Calculated properties

a free-standing (011) film of 8 cation layers cut from monoclinic (P21/c) HfO2, in-plane lattice relaxed, with areas as cut, bare / r²SCAN+rVV10 (remark: not checked against measurements; the k-mesh can miss a band edge) / electron affinity (from the bulk band edge, mean of both faces) 1.89 eV